At the r2SCAN+rVV10 level, Mo(C6H6)2 adsorbed on a full inhibitor layer of acetic acid (bound by AcOH → C2H3O2* + ½ H2; 5.6 per nm²), less one molecule per cell, on clean TiN(100) (1.78 nm² periodic slab model) shows a shortest C–Ti distance between the molecule and the surface (C in the molecule, Ti in the surface) of 3.25 Å, a Mo height of the precursor above the pristine layer's top heavy atom of 1.0 Å and a net QTAIM (Bader) charge of the adsorbed species of 0.11 e.
At the PBEsol level, layered hexagonal (held flat) AlN with Gd on 33.3% of the cation sites (clamped to the wurtzite phase's (0001) plane at -2% biaxial strain, one quasi-random Al32Gd16N48 cell) (remark: not checked against measurements) shows a total energy difference with respect to the wurtzite-phase film of 444.6 meV per formula unit.
According to r2SCAN with semicore states, an In atom (bonded to 6 O at 2.10 to 2.36 Å) in amorphous 10:1:1 indium-gallium-zinc oxide (undefected host, quenched structure no. 4) (remark: such values missed their lab check, which had only other elements; a learned potential made the glass) has a ¹¹⁵In quadrupolar coupling constant C_Q of -259 MHz.
At the r2SCAN+rVV10 level, initially bare AlN(10-10), after adsorbing 4.3 Cl per nm² (0.93 nm² cell) (remark: a rebuilt layer, which a real surface needn't reach; from a provisional projection) shows a back-bond strength as mean ICOHP before modification, Al–N bonds that stay intact at surface Al bonding to 1 added Cl of -6.03 eV and a mean ICOHP of the intact Al–N back bonds after modification, for surface Al bonded to 1 added Cl of -5.59 eV.
At the LDA on r2SCAN+rVV10 geometries level, an isolated MgO(100) slab of 8 cation planes built from the B1 (Fm-3m) phase (2×2 surface unit cell, area 35 Å², NH3 adsorbed on both sides, 1 on each) (remark: not checked against measurements; sensitive to the arrangement of H) shows an absolute value of the vacuum-level discontinuity across the film of 0.00 eV.
According to harmonic transition-state theory on optB88-vdW//rev-vdW-DF2, the surface reaction RuHF4* + H* → RuF4* + H2* on the Al-terminated RuAl(100) surface (remark: the same calculation in rev-vdW-DF2 missed its lab check on barriers) has a 200 °C forward rate constant per site at unit coverages, log10(k/s⁻¹) of -7.1, a 300 °C forward rate constant per site at unit coverages, log10(k/s⁻¹) of -3.6, a 400 °C forward rate constant per site at unit coverages, log10(k/s⁻¹) of -1.1 and a log10 of the reverse rate constant in s⁻¹ at 300 °C, per site at unit coverages of -5.5.
According to CCSD(T)//PBE0-D3(BJ), the gas-phase reaction MoHCp(CO)3 → MoCp(CO)3 + H (remark: not checked against measurements) has a heat of reaction, ΔH, at 298 K of 286.7 kJ mol⁻¹.
According to r2SCAN on HSE06 geometries, C on Si's site next to interstitial N in diamond cubic Si (Fd-3m) (charge 0, spin 1/2, about C1 symmetry, nucleus: N with 3 Si at 1.73 to 1.79 Å, part of the defect, 1.73 Å from the atom with the most spin) (remark: in a test radical the isotropic part was over 25% off the all-electron value) has a ¹⁴N Fermi contact hyperfine constant of 8.24 MHz and a dipolar hyperfine coupling T of ¹⁴N (A∥ = A_iso + 2T) of 0.91 MHz.
According to ωB97M-V/SMD//B3LYP-D4, Si–O bond cleavage in SiF3-OSi(OH)3 (a cluster model of SiO2) by H3PO4 in aqueous solution (3 additional explicit water molecules, 1 M etchant, associative mechanism) (remark: this method missed its lab check; the change with temperature is unreliable) has a largest free energy barrier at 80 °C measured from the reactants or any preceding minimum of 54.4 kJ mol⁻¹, a log10 of the Eyring rate constant per bond (s⁻¹) at 80 °C and 1 M etchant of 4.8, a largest free energy barrier at 160 °C measured from the reactants or any preceding minimum of 74.3 kJ mol⁻¹ and a log10 of the Eyring rate constant per bond (s⁻¹) at 160 °C and 1 M etchant of 4.0.
At the PBE0-D3(BJ)//ωB97X-D3(BJ) level, the gas-phase dissociation SnMe3(CH2Ph) → SnMe3 + CH2Ph (remark: not checked against measurements) shows a BDE at 0 K of 2.43 eV.
At the r2SCAN ΔSCF on r2SCAN+rVV10 geometries level, an N atom (in C6H19HfN4; bonded to 2 C and Hf; one of 2 alike) of the adsorbed product of the step O-Hf(NEtMe)3* + N2H4 → O-Hf(NEtMe)2(NHNH2)* + HNEtMe (earlier: Hf(NEtMe)4 binds at O-H and loses NEtMe as HNEtMe) on α-cristobalite SiO2(101) with 4.9 single silanols per nm² (coverage 0.61 per nm²) (remark: its lab check passed, but had no case like this; the product may have lower forms) shows a N 1s core-electron binding energy (CEBE) from the adsorbate-free substrate's vacuum level on a scale anchored to one measured line of 403.02 eV.
At the RPBE//r2SCAN+rVV10 level, the reaction N-H* + AlMe2(OiPr) → N-AlMe2* + iPrOH (first ligand exchange) on β-Si3N4(0001) with 6.0 NH2 and 6.0 NH per nm² (1.50 nm² cell) (remark: r2SCAN+rVV10 missed its lab check on barriers) shows a transition-state energy above the adsorbed reactants of 0.94 eV, a relative energy of the TS (separated reactants = 0) of 0.53 eV, a reverse barrier from the adsorbed products of 0.29 eV and an overall barrier height including desorption, max(Ej − Ei) over all states i and later states j of 0.97 eV.
At the r²SCAN level, an O atom (bonded to 1 In and 2 Zn; to 2 In and 2 Zn without the defect; 3.08 Å from the defect) at an O vacancy (charge +2; the missing O was bonded to 3 In and 1 Zn; nearest metals In at 2.4 Å, In at 2.6 Å, Zn at 2.8 Å, In at 3.2 Å and Zn at 3.3 Å) in InGaZnO4 (amorphous, low density, 5.24 g/cm³) (remark: such values missed their lab check; a learned potential made the glass; includes a lasting rearrangement of the glass) shows a C_Q(¹⁷O) of 4.84 MHz and a ηQ of 0.04.
At the r2SCAN+rVV10 level, polar o-Hf0.5Zr0.5O2 with 6.25% of the cations replaced by La and 1.56% of the O sites left vacant as compensation ((001) layer biaxially strained by -3%, one Hf15Zr15La2O63 quasirandom cell, no configurational averaging) shows an O effective coordination number of 3.3 and an average bond distance of O to its bonded neighbors of 2.117 Å.
At the ωB97M-V//ωB97X-D3(BJ) level, the unimolecular decomposition Ga(SiH3)2⁻ → SiH3 + Ga(SiH3)⁻ in vacuum (remark: not checked against measurements) shows a dissociation energy D_0 of 2.77 eV.
At the r2SCAN+rVV10 level, polar o-ZrO2 with 6.25% of the cations replaced by Sr and 3.12% of the O sites left vacant as compensation ((001) layer biaxially strained by -2%, one Zr30Sr2O62 quasirandom cell, no configurational averaging) shows a Sr effective coordination number of 6.1, an average bond distance of Sr to its bonded neighbors of 2.442 Å, a Zr effective coordination number of 6.5, an average bond distance of Zr to its bonded neighbors of 2.125 Å, an O effective coordination number of 3.3 and an average bond distance of O to its bonded neighbors of 2.127 Å.
According to optB88-vdW//r2SCAN+rVV10, the reaction Hf(OtBu)4 → Hf(OtBu)3* + OtBu* (Hf(OtBu)4 = tetrakis(tert-butoxo)hafnium) at a full inhibitor layer of acetylacetone (enol) (bound by Hacac → C5H7O2* + ½ H2; 2.5 per nm²), less one molecule per cell, on bare Ru(0001) surface (1.57 nm² periodic slab model) (remark: not checked against measurements) has a reaction energy from the separated reactants to the adsorbed products of -0.69 eV.
According to r2SCAN on r2SCAN+rVV10 geometries, an unsupported 6-cation-layer HfO2 (001) slab cleaved from the tetragonal P42/nmc phase (orientation given for a 3.6 × 3.6 × 5.2 Å bulk cell, 2×1 slab cell, adsorbate-free) (remark: not checked against measurements; it may have no barrier to the lower form; only metastable) has a surface energy σ (mean of both faces) of 1.48 J m-2, an excess energy over the monoclinic bulk crystal (space group P21/c) of 539.3 meV per cation and an absolute value of the vacuum-level discontinuity across the film of 0.00 eV.
According to ωB97M-V with measured sublimation enthalpies, the reaction MoO2Cl2(g) + 1/2 chd(g) → Mo(s) + 1/3 C6H6(g) + CO2(g) + 2 HCl(g) (chd: 1,3-cyclohexadiene) (remark: this method missed its lab check) has a ΔH_298K for the reaction of -0.48 eV.
According to r²SCAN, O_i in a-In-Zn-O (In:Zn = 1:5) (averaged over sites) (remark: a learned potential made the glass; not checked against measurements, and a related check on crystals missed) has a (0/2-) charge transition level above the VBM of 0.35 eV.
According to r2SCAN+rVV10//rev-vdW-DF2, Rh(CH2CHCH2)(CO)2* dissociation into Rh(CH2CHCH2)(CO)* and CO* on the Al/Rh-terminated RhAl(110) surface (remark: the same calculation in rev-vdW-DF2 missed its lab check) has a transition-state energy relative to the adsorbed reactant of 0.27 eV and an apparent activation energy relative to the gas-phase reactant of -3.05 eV.
At the HSE06 ΔSCF on r2SCAN geometries level, C at an interstitial site in m-ZrO2 (charge +2, atom: Zr with 7 O at 2.03 to 2.28 Å and 1 C at 2.64 Å, 2.6 Å from the defect) (remark: such values missed their lab check, which had only other elements) shows a Zr 3d core-electron binding energy shift (ΔCEBE) relative to the pristine lattice of 0.69 eV.
According to transition-state theory on r2SCAN+rVV10, thiophene adsorbed on a-Al2O3 slab with 7.2 surface OH per nm² (10 Pa gas pressure, 1.11 nm² cell) (remark: not checked against measurements; includes a surface proton's move; one patch of a glass that a learned potential made; the slab has a lower form) has a base-10 logarithm of the equilibrium fractional coverage of the intact adsorbate at 250 °C, without reactions of -5.7.
At the r2SCAN+rVV10 level, the reaction Si-N + HBr → Si-Br + H-N of one molecule with one Si-N bond in a-SiN:H with 20 at.% H (Si44N62H26 model) (at one 1.79 Å bond picked for a low product and as typical, with the attacked Si bonded to 1 H and 3 N, and the leaving N to 1 H and 2 Si at angles of 109° and 136° to the bond) (remark: this method missed its lab check on reaction energies; the glass is a bond-switching model; the molecule falls apart with no barrier; includes a lasting rearrangement of the glass) shows an overall reaction energy from the free gas molecule and guest-free glass to the product (negative if downhill) of -1.27 eV.